Calculations on SrS(100) (Fm-3m) deposited on GeO₂(100) (P4₂/mnm), fit 3 with r2SCAN+rVV10 with HSE06 band edges yield a hole barrier from the film into the substrate of 3.78 eV and an electron barrier from the substrate into the film of 3.44 eV.

Calculations on Fm-3m PbSe(111) on Pbam Bi2Al4O9(010) with r2SCAN+rVV10 with HSE06 band edges yield a hole barrier from the film into the substrate of 2.81 eV and an electron barrier from the substrate into the film of -0.739 eV.